Li2BeSiTe4 in Fmm2, orthorhombic by PBEsol => mass per unit volume 4.383 g/cm^3, ⟨dNN⟩ 2.534 Å
SrBa2As2 in P-3m1, trigonal by r²SCAN => mass per unit volume 4.645 g/cm^3, ⟨dNN⟩ 3.277 Å, length of lattice vector a 5.460 Å, c 7.092 Å, average distance from the Ba site to its 4 nearest neighbors 3.288 Å
BaAgCuBi2 in P4/nmm, tetragonal by r²SCAN => mass per unit volume 8.844 g/cm^3, ⟨dNN⟩ 2.953 Å, length of lattice vector a 4.906 Å, c 11.34 Å, Bi-site bond distance averaged over the first neighbor shell 2.853 Å
LaBi in P4/mmm, tetragonal by r²SCAN => mass per unit volume 8.908 g/cm^3, ⟨dNN⟩ 3.507 Å, length of lattice vector a 4.283 Å, c 3.535 Å, average distance from the Bi site to its 10 nearest neighbors 3.512 Å
CsPdAu3C6N6 in P312, trigonal by r²SCAN => mass per unit volume 4.565 g/cm^3, ⟨dNN⟩ 1.490 Å, length of lattice vector a 7.411 Å, c 7.543 Å, average distance from the Cs site to its 6 nearest neighbors 3.226 Å
YPdP in P-6m2, hexagonal by r²SCAN => mass per unit volume 6.625 g/cm^3, ⟨dNN⟩ 2.607 Å, length of lattice vector a 4.120 Å, c 3.859 Å, average distance from the Pd site to its 3 nearest neighbors 2.379 Å
Ca8Pd5AuZn2 in Fmm2, orthorhombic, Fmm2 order with 50% unlike pairs by r²SCAN => mass per unit volume 5.037 g/cm^3, ⟨dNN⟩ 2.834 Å, length of lattice vector a 8.124 Å, b lattice parameter 8.789 Å, c 21.80 Å
CO2 in Fm-3m, cubic, at 4 GPa by r2SCAN+rVV10 => mass per unit volume 3.386 g/cm^3, ⟨dNN⟩ 1.914 Å, minimum nearest-neighbour distance for C 1.914 Å [experimental value: CO2 (solid, Pa-3) at ambient pressure: density 1.56 g/cm³ (solid)]
V2Pt2Se5Te3 in P3m1 by rev-vdW-DF2 => mass per unit volume 7.799 g/cm^3, ⟨dNN⟩ 2.586 Å, length of lattice vector a 3.780 Å, c 21.84 Å, average distance from the V site to its 6 nearest neighbors 2.609 Å
KTlIn2Cl4 in P2/m by PBEsol => mass per unit volume 4.108 g/cm^3, ⟨dNN⟩ 3.129 Å, length of lattice vector a 7.694 Å, b lattice parameter 4.439 Å, c 7.713 Å, conventional unit cell angle β 109.4 °
FeCoNi2 in Pmmm, orthorhombic by PBEsol => mass per unit volume 9.103 g/cm^3, ⟨dNN⟩ 2.421 Å, length of lattice vector a 2.437 Å, b lattice parameter 3.555 Å, c 4.888 Å, average distance from the Ni site to its 12 nearest neighbors 2.465 Å
Ga2BAs3 in Cmc21, orthorhombic by r²SCAN => mass per unit volume 5.323 g/cm^3, ⟨dNN⟩ 2.267 Å, length of lattice vector a 3.766 Å, b lattice parameter 19.91 Å, c 6.241 Å, average distance from the B site to its 4 nearest neighbors 2.174 Å
L21 FeCo2Ge, -2% biaxial strain in the (110) plane by r²SCAN => mass per unit volume 9.058 g/cm^3, ⟨dNN⟩ 2.419 Å, distance from iron to the closest atom in its first coordination shell 2.420 Å, d_max from Fe to its first coordination shell 2.476 Å, strain perpendicular to the (110) plane 1.443 %
Na4Cu2I5Cl in C2/m by HSE06 => mass per unit volume 4.170 g/cm^3, ⟨dNN⟩ 2.795 Å, length of lattice vector a 7.735 Å, b lattice parameter 12.93 Å, c 7.755 Å, conventional unit cell angle β 114.1 °
ScMnH5 in C2/c, monoclinic by PBEsol => mass per unit volume 3.655 g/cm^3, ⟨dNN⟩ 1.658 Å, length of lattice vector a 5.047 Å, b lattice parameter 6.285 Å, c 6.016 Å, conventional unit cell angle β 91.54 °
Pd4Te3SeCl8 in Cm, monoclinic by r2SCAN+D3(BJ) => mass per unit volume 5.234 g/cm^3, ⟨dNN⟩ 2.492 Å, length of lattice vector a 13.24 Å, b lattice parameter 7.595 Å, c 8.382 Å, conventional unit cell angle β 118.2 °